{"compound": "Al2O3 on cation-terminated In0.5Ga0.5As(001)", "system": "mean line of the regular As atoms inside the In0.5Ga0.5As in a stack", "method": "PBEsol ΔSCF on HSE06 geometries", "remark": "one small model of the interface; the alloy is an ordered stand-in", "EB(As 3d, solid, from In₀.₅Ga₀.₅As VBM) − EB(As 3d, AsH₃ gas, from E_vac) [eV]": -8.00}
{"compound": "HfO₂ on InAs(001) with In termination", "system": "mean line of the regular As atoms inside the InAs in a stack", "method": "r2SCAN ΔSCF on HSE06 geometries", "remark": "one small model of the interface", "EB(As 3d, solid, from InAs VBM) − EB(As 3d, AsH₃ gas, from E_vac) [eV]": -8.55}
{"compound": "commensurately strained AlAs on (001) GaAs", "system": "mean line of the regular As atoms inside the GaAs in a stack", "method": "HSE06 ΔSCF", "remark": "one small model of the interface", "EB(As 3d, solid, from GaAs VBM) − EB(As 3d, AsH₃ gas, from E_vac) [eV]": -8.39}
{"compound": "SiO₂-covered Si(001)", "system": "added As atom (bonded to 3 O at 1.75 to 1.80 Å; 3.0 Å into the amorphous SiO2 from the interface) at a Si dangling bond (backed by three O) with As in place of the Si (charge 0; 3.0 Å into the amorphous SiO2 from the interface) in a stack", "method": "r2SCAN ΔSCF on HSE06 geometries", "remark": "atoms' shifts narrowly missed their lab check; one small model of the interface; a final state kept from drawing electrons into an empty level", "difference of the As 3d binding energy from that of gaseous AsH3 (the solid's counted from the valence band maximum of Si, and the gas's from the vacuum level) [eV]": -4.23}